{"formula": "amorphous mixed oxide of indium, gallium and zinc in the atomic proportions 5:1:3", "case": "O atom (bonded to 2 In, 1 Ga and 1 Zn; 3.78 Å from the defect) at an O vacancy (charge 0; the missing O was bonded to 3 In and 1 Zn; nearest metals Zn at 1.6 Å, In at 2.0 Å, In at 2.2 Å, In at 2.4 Å and In at 3.6 Å)", "xc": "LAK on r2SCAN geometries", "remark": "such values missed their lab check; a learned potential made the glass; it may ionize in a larger cell; the sign means little, as η is near 1", "quadrupole coupling C_Q of ¹⁷O [MHz]": -1.42}
{"formula": "SiCl2I2 adsorbed on Si-terminated tetragonal WSi2(112)", "xc": "rev-vdW-DF2", "remark": "an adsorbate has partly split", "shortest bond from adsorbate Cl to surface Si [Å]": 2.33, "shortest bond from adsorbate I to surface Si [Å]": 2.58, "longest Cl-Si bond length within the adsorbate [Å]": 2.39, "longest Si-I bond length within the adsorbate [Å]": 3.09}
{"formula": "Si-O hydrolysis aided by H2PO4⁻ (aqueous, SiO2 modeled as the cluster Si(OH)3-OSiH3)", "case": "extra explicit waters: 3, etchant: 1 M, mechanism: associative, path: alternative to the lowest found", "xc": "ωB97M-V/SMD//B3LYP-D4", "remark": "this method missed its lab check", "Gibbs energy barrier at 25 °C (largest rise from the reactants or any minimum reached first) [kJ/mol]": 66.5}
{"formula": "gas-phase reaction Al(MeCp)Cl2 → AlHCl2 + cyclo[C(CH2)CHCHCHCH]", "xc": "rev-vdW-DF2//PBE0-D3(BJ)", "remark": "not checked against measurements", "reaction enthalpy at 298 K [kJ/mol]": 181.4}
{"formula": "the Σ13 (320)[001] symmetric tilt grain boundary in rock-salt TiN", "xc": "r2SCAN", "radius of the largest interstitial hole, to the nearest nucleus [Å]": 2.15}
{"formula": "corundum (alumina)", "case": "N incorporated on the O sublattice, net charge +3 e", "xc": "r2SCAN", "remark": "such values missed their lab check, which had only other elements", "initial-state Al 2p binding-energy shift from the perfect crystal (one atom 2.0 Å from the defect's centre, the lower in value of 2 sorts there) [eV]": 1.25, "initial-state Al 2p binding-energy shift from the perfect crystal (one atom 2.0 Å from the defect's centre, the higher in value of 2 sorts there) [eV]": 1.64, "initial-state Al 2p binding-energy shift from the perfect crystal (one atom 2.1 Å from the defect's centre) [eV]": 1.56, "initial-state Al 2p binding-energy shift from the perfect crystal (one atom 2.7 Å from the defect's centre) [eV]": 1.22, "initial-state Al 2p binding-energy shift from the perfect crystal (one atom 3.1 Å from the defect's centre) [eV]": 1.53}
{"formula": "a-SiO2 functionalized with OH at 4.1 groups/nm²", "case": "C atom (in a molecule with no bond to the surface; bonded to H, N and C; one of 2 alike) of intact adsorbed pyrrole, θ = 0.69 nm⁻²", "xc": "PBEsol ΔSCF on r2SCAN+rVV10 geometries", "remark": "not checked against measurements; one small patch, and a learned potential made the glass; the surface is metastable, as it has a lower form", "core-level C 1s binding-energy shift (relative to C bonded to H, N and C in gaseous pyrrole) [eV]": 0.03}
{"formula": "stack of α-In2Se3 (fourfold side down), α-In2Se3 (fourfold side up) and α-In2Se3 (fourfold side down) (bottom to top) in AbBcA BaCcB CaAbC stacking", "case": "stacking listed bottom to top, anions in uppercase", "xc": "r2SCAN+rVV10", "remark": "not checked against measurements", "valence band maximum relative to the vacuum above (at 0.30 of the way from Γ to M) [eV]": -6.652, "share of the valence band maximum on layer 1 from the bottom [%]": 56, "share of the valence band maximum on layer 2 from the bottom [%]": 44, "share of the valence band maximum on layer 3 from the bottom [%]": 0.00, "conduction band minimum relative to the vacuum above (at Γ) [eV]": -5.802, "share of the conduction band minimum on layer 1 from the bottom [%]": 13}
{"formula": "HfO2 with the monoclinic P21/c structure and dual cation substitution by In (6.25%) and Ta (6.25%)", "case": "fully relaxed, single Hf28In2Ta2O64 SQS", "xc": "PBEsol", "remark": "not checked against measurements", "energy relative to the polar Pca21 phase [meV per formula unit]": -53.1}
{"formula": "elementary step BH3* + * → BH2* + H* on Rh(111)", "xc": "rev-vdW-DF2", "B-H distance in the transition state (breaking bond) [Å]": 1.95, "magnitude of the transition state's imaginary frequency (rigid slab) [cm-1]": 276, "net Bader charge on the adsorbate in the transition state [e]": 0.11, "zero-point correction to the forward barrier [eV]": -0.06}
{"formula": "a single W adatom on 4H-SiC(0001), with one H on each top Si atom", "case": "including any reaction with the surface", "xc": "r2SCAN+rVV10", "remark": "this method missed its lab check; it reacts with the surface, and a lower structure may well be missing", "binding energy against the free atom (positive if bound) [eV]": 2.82}
{"formula": "HZO (HfZrO4)", "sg": "#65", "case": "Si interstitial, at the chemical-potential limit giving the lowest formation energy, Δμ(Si) = -0.02 eV (elemental reference)", "xc": "r2SCAN with HSE06 band edges", "remark": "a lower state may be missing; the host itself is unstable; the chemical potentials are unsure; not checked against measurements", "formation energy with Fermi level at valence band top (charge +2) [eV]": -3.93, "formation energy with Fermi level at valence band top (charge +1) [eV]": 1.17, "formation energy with Fermi level at valence band top (charge 0) [eV]": 5.46, "formation energy with Fermi level at valence band top (charge -1) [eV]": 9.93, "formation energy with Fermi level at valence band top (charge -2) [eV]": 13.95, "formation energy with Fermi level at valence band top (charge -3) [eV]": 18.73}
{"formula": "clean (110) facet of Mo", "case": "inhibitor layer of pinacolborane (bound by HBpin → BC6H12O2* + ½ H2), supercell area of 1.54 nm²", "xc": "r2SCAN+rVV10", "remark": "this method missed its lab check on layers' densities and losses; this form may be reached only by further steps", "reaction energy per added molecule (from 0 to 0.7 per nm²) [eV]": -2.15, "reaction energy per added molecule (from 0.7 to 1.3 per nm²) [eV]": -2.19, "reaction energy per added molecule (from 1.3 to 2 per nm²) [eV]": -1.97, "reaction energy per added molecule (from 2 to 2.6 per nm²) [eV]": -2.15, "reaction energy per added molecule (from 2.6 to 3.3 per nm²) [eV]": 3.88}
{"formula": "substitutional hydrogen on an oxygen site, H_O, in amorphous indium gallium zinc oxide (In:Ga:Zn = 1:4:1)", "case": "site-averaged value", "xc": "r2SCAN + transition-state theory", "remark": "a learned potential made the glass; not checked against measurements", "log10 of the lowest-barrier hop's rate per second (charge +1, from H on metal to a hydroxyl, at 100 °C)": -3.0, "log10 of the lowest-barrier hop's rate per second (charge +1, from H on metal to a hydroxyl, at 250 °C)": 1.5, "log10 of the lowest-barrier hop's rate per second (charge +1, from H on metal to a hydroxyl, at 400 °C)": 4.1}
{"formula": "amorphous In-Ga-Zn oxide (In:Ga:Zn = 1:3:2)", "case": "O atom (neighbours Ga at 1.83 Å (which has 4 O), Ga at 1.88 Å (3 O), Ga at 1.90 Å (4 O); 3.08 Å from the defect) at an O vacancy holding one H (charge 0; as H on metal; the missing O was bonded to 3 Ga; nearest metals Ga at 1.9 Å, Ga at 1.9 Å, Ga at 2.0 Å, Ga at 3.3 Å and Ga at 3.3 Å)", "xc": "LAK on r2SCAN geometries", "remark": "not checked against measurements; a learned potential made the glass; it may ionize in a larger cell; this form is never the stable one in HSE06", "isotropic ¹⁷O hyperfine coupling [MHz]": -81.0, "principal ¹⁷O hyperfine value (smallest in size) [MHz]": -73.0, "principal ¹⁷O hyperfine value (middle in size) [MHz]": -74.0, "principal ¹⁷O hyperfine value (largest in size) [MHz]": -97.0}
{"formula": "gas-phase reaction BH2(OiPr) → BH + iPrOH", "xc": "transition-state theory on CCSD(T)//PBE0-D3(BJ)", "remark": "not checked against measurements; the saddle lies below the separated products", "log10 of the high-pressure rate constant in s⁻¹ (200 °C)": -36.6, "log10 of the high-pressure rate constant in s⁻¹ (300 °C)": -27.7, "log10 of the high-pressure rate constant in s⁻¹ (400 °C)": -21.5}
{"formula": "HfO2(001) (monoclinic, clean surface)", "case": "Cl atom (in Cl3Ti; bonded to Ti, and to 2 Hf of the surface) of reacted TiCl4 (split into Cl3Ti (on Hf and O) and Cl (on Hf)), θ = 0.95 nm⁻²", "xc": "PBEsol ΔSCF on r2SCAN+rVV10 geometries", "remark": "its lab check passed, but had no case like this; the surface is metastable, as it has a lower form; other products may be lower", "core-level Cl 2p3/2 binding energy (from the vacuum level of the adsorbate-free surface, calibrated to one measured line) [eV]": 205.44}
{"formula": "a shorted capacitor of polar (Pca21) Hf0.5Zr0.5O2 (111) between Ru(0001) electrodes", "case": "6 cation planes thick, ordered alloy, hcp Ru strained to fit the film, abrupt single-domain model, polarization counted from cubic fluorite, with 1/2 O removed for each outermost cation at its top interface, polarized away from the top interface", "xc": "LDA on r2SCAN+rVV10 geometries", "remark": "the same calculation in HSE06 missed its lab check", "electron barrier (interface that the polarization points away from) [eV]": 1.30, "electron barrier (interface that the polarization points toward) [eV]": 1.66, "hole barrier (interface that the polarization points away from) [eV]": 2.65, "hole barrier (interface that the polarization points toward) [eV]": 2.29}
{"formula": "addition reaction Nb((CH3)3CN)(N(CH3)2)3(g) + NH3(g) → Nb((CH3)3CNH)(N(CH3)2)3(NH2)(g)", "xc": "PW6B95-D3(BJ)//ωB97X-D3(BJ)", "remark": "not checked against measurements", "activation enthalpy at 298 K (from separated reactants, singlet path) [kJ/mol]": 79.0}
{"formula": "the gas-phase dissociative ionization e⁻ + ZrF4(py) → ZrF4 + pyridine⁺ + 2 e⁻", "case": "py: pyridine", "xc": "r2SCAN-D4//ωB97X-D3(BJ)", "remark": "not checked against measurements", "thermochemical threshold energy at 0 K [eV]": 9.86}
{"formula": "CH3* + NH2* formation from CH3NH2* on the (210) plane of TiSi with a terminating Si layer (unit cell edges b < c < a)", "xc": "RPBE//rev-vdW-DF2", "remark": "not checked against measurements", "reaction energy (each species adsorbed separately) [eV]": 0.30}
{"formula": "Hf0.5Zr0.5O2 in the tetragonal P42/nmc structure with Gd replacing 12.5% of the cations, charge-balanced by vacancies on 3.12% of the O sites", "case": "coherent with the (001) plane of the polar phase at +2% biaxial strain, in its own most stable orientation, one SQS supercell (Hf14Zr14Gd4O62)", "xc": "r2SCAN+rVV10", "remark": "the tetragonal cell is distorted, and is tetragonal only on average", "effective coordination number of Gd": 7.2, "mean bond length of Gd [Å]": 2.370, "effective coordination number of Hf": 6.3, "mean bond length of Hf [Å]": 2.132, "effective coordination number of Zr": 6.3, "mean bond length of Zr [Å]": 2.155}
{"formula": "the reaction CH2N* → HCN* + H* on Al-terminated RuAl(100)", "xc": "r2SCAN+rVV10//rev-vdW-DF2", "remark": "the same calculation in rev-vdW-DF2 missed its lab check", "activation barrier from the adsorbed reactant [eV]": 1.78}
{"formula": "gas-phase dissociation AlMe2(nPr) → AlMe2 + nPr", "xc": "ωB97M-V//ωB97X-D3(BJ)", "remark": "not checked against measurements", "bond dissociation energy at 0 K [eV]": 3.41}
{"formula": "cluster of 4 Co atoms on the bare MgO(100) surface", "case": "most favorable lying-down configuration", "xc": "r2SCAN+rVV10", "remark": "the flat form isn't level", "shortest Co-Co distance within the cluster [Å]": 2.23, "shortest distance to a surface O atom [Å]": 2.01, "net Bader charge on the cluster [e]": -0.25, "net Hirshfeld spin moment on the cluster [μB]": 9.6, "adhesion energy against the free cluster frozen in this shape (positive if bound) [eV]": 3.03}
{"formula": "amorphous phase of InGaZnO4 (270 K/ps quench)", "case": "In atom (bonded to 6 O; 3.98 Å from the defect) at an O vacancy holding two H (charge +2; as one H on metal and a hydroxyl; the missing O was bonded to 2 In and 2 Zn; nearest metals Zn at 1.7 Å, Zn at 1.9 Å, In at 2.9 Å, In at 3.4 Å and Ga at 3.5 Å)", "xc": "r2SCAN", "remark": "not checked against measurements; a learned potential made the glass; includes a lasting rearrangement of the glass; without the cell's charged background, about 0.2 eV higher per unit of positive charge; with the core hole its sign may differ", "initial-state In 1s binding-energy shift (relative to its element's mean in the defect-free film) [eV]": -0.36, "initial-state In 1s binding-energy shift (relative to the same atom without the defect) [eV]": -0.09}
{"formula": "adjacent O_B + H_ads pair in freestanding 1L h-BN", "xc": "HSE06", "remark": "the same atoms are lower as another defect; such sites, shapes and spins missed their lab check", "net spin moment (charge +1) [μB]": 1, "distance from the O atom to its nearest neighbour, N (charge +1) [Å]": 1.37, "Bader charge of the O atom (charge +1) [e]": -0.30, "distance from the H atom to its nearest neighbour, N (charge +1) [Å]": 1.00, "Bader charge of the H atom (charge +1) [e]": 0.38, "net spin moment (charge 0) [μB]": 0.0}
{"formula": "gas-phase dissociative ionization e⁻ + GeMeI2 → GeMeI + I⁺ + 2 e⁻", "xc": "B2GP-PLYP-D3(BJ)//ωB97X-D3(BJ)", "remark": "not checked against measurements", "thermochemical threshold energy at 0 K [eV]": 11.80}
{"formula": "transition state of hydrogen in-diffusion at the (100) surface of iridium", "case": "between the most stable adsorbed and absorbed (≤ 2.15 Å deep) states of H, at 1.7 atoms/nm²", "xc": "rev-vdW-DF2", "remark": "the real surface reconstructs, unlike this one", "height of H above the clean surface's top atoms [Å]": -1.01, "distance from H to the nearest Ir [Å]": 1.65, "Bader charge of H [e]": -0.06}
{"formula": "aqueous equilibrium [CoCl3(H2O)3]⁻ ⇌ [CoCl3(OH)]²⁻ + 2 H2O + H⁺", "xc": "ωB97M-V/SMD//B3LYP-D4 with 12 explicit outer waters", "remark": "this method missed its lab check; the method's mean absolute error on like measurements is 1.6 log units", "pKa at 25 °C": 7.9, "standard Gibbs energy of reaction at 25 °C [kJ/mol]": 45.0}
{"formula": "the reaction CH3CH2CH2CH3* → CH3CH2CH2CH2* + H* on Si-terminated C49-TiSi2(021) (axes a < c < b)", "xc": "r2SCAN+rVV10//rev-vdW-DF2", "remark": "the same calculation in rev-vdW-DF2 missed its lab check", "activation barrier from the adsorbed reactant [eV]": 1.64, "energy of the transition state relative to the gas-phase reactant [eV]": 1.29}
{"formula": "isolated neutral Rh–In diatomic system", "case": "collision: head-on, energy: CM frame, electronic state: lowest found", "xc": "scalar-relativistic PBE0", "remark": "not checked against measurements", "distance of closest approach (at 1 eV) [Å]": 1.954, "distance of closest approach (at 3 eV) [Å]": 1.862, "distance of closest approach (at 10 eV) [Å]": 1.687, "distance of closest approach (at 30 eV) [Å]": 1.475, "distance of closest approach (at 100 eV) [Å]": 1.205, "distance of closest approach (at 300 eV) [Å]": 0.949}